| Compound | Symmetry | Case | Functional | Remark | CBM effective mass [mₑ] |
|---|---|---|---|---|---|
| Pd3PtO2Cl4 | C2/m | - | DFT-PBEsol | - | 1.22 |
| CaMgP2Se6 | R3, #146 | 2D form, 1-layer | r²SCAN+rVV10 | - | 0.47 |
| CdCl2-type nickel dioxide | - | 2D form, 4-layer stack | LAK | - | 0.81 |
| YSc3GaN5 | Imm2, #44 | - | DFT-r2SCAN | - | 0.33 |
| InSO3H | P-1, #2 | - | vdW-DF-cx | - | 0.92 |
| RbBaBr3 | Pmmn, #59 | - | DFT-r2SCAN | - | 0.40 |
| Li2PbS2Se | Cmc2_1, #36 | - | PBEsol+D3 | doubtful | 0.72 |
| KHI2 | I4/mcm | - | r²SCAN-L | - | 0.82 |
| CdHgZn2S4 | I-4, #82 | - | rMS-RPBEl | - | 0.14 |
| MgGa2S2Te2 | P1 | - | DFT-r2SCAN | - | 0.24 |
| HfS2 (hafnium disulfide) | C2/m, #12 | - | AK13 | doubtful | 0.68 |
| RaI2Br2 | P1 | - | DFT-PBEsol | - | 0.51 |